hexagonal HfB2 in P6/mmm, Cl interstitial defect (Cl_i), alternative low-energy configuration, Cl coordinated to 1 B and 3 Hf, 1.28 Å from the closest B site of the defect-free lattice by DFT (r2SCAN) → d_min(Cl-B) 1.70 Å, d_min(Cl-Hf) 2.20 Å